Simulation summary

| crystal | system | functional | remark | segregation energy of Y dopants from mid-film sites (negative if energetically favourable) [eV per Y] |
|---|---|---|---|---|
| T-phase (P42/nmc) Hf₀.₅Zr₀.₅O₂ (101) film with 6 layers of metal ions and vacuum on both sides | indexed on a 3.6 × 3.6 × 5.2 Å cell, Hf and Zr in alternate planes, 1×2 cell, bare, doped with 2 Y for Hf and 1 O vacancy per 90 Å² cell, dopants in the second cation layer at the face with the lower vacuum level before doping | LDA on r²SCAN+rVV10 geometries | the same calculation in r2SCAN+rVV10 missed its lab check | -0.463 |
| a free-standing (111) film of 6 cation layers cut from polar orthorhombic (Pca21) ZrO2 | polar axis c, 1×2 cell, with 2 × (OH⁻ added on the positive face and H⁺ added on the negative face), doped with 2 Y for Zr and 1 O vacancy per 92 Å² cell, dopants in the outermost cation layer at the polarization's negative face | one-shot HSE06 on r²SCAN+rVV10 orbitals and geometries | the same calculation in r2SCAN+rVV10 missed its lab check; includes a lasting rearrangement of the host | -1.108 |
| 6-cation-layer unsupported (101) slab of anatase TiO₂ (space group I41/amd) | 2×1 cell, bare, doped with 2 Y for Ti and 1 O vacancy per 39 Å² cell, dopants in the second cation layer | r²SCAN+rVV10 | this method missed its lab check | -0.210 |